Calculated properties

| formula | case | theory | remark | molecular Bader charge [e] | guest molecule bond length [Å] | max. glass-atom displacement [Å] | strain energy E_strain of the host glass [eV] |
|---|---|---|---|---|---|---|---|
| organosilicate glass (SiCOH) with two methyl groups to three Si (modelled as Si27C18O45H54) | one CO molecule, at one cell's bottleneck, centred 1.86 Å from the nearest atom of the undisturbed glass, closest contact O to H 2.24 Å, at the transition state | r2SCAN+rVV10 | the glass is a bond-switching model | -0.02 | 1.136 | 0.59 | 0.32 |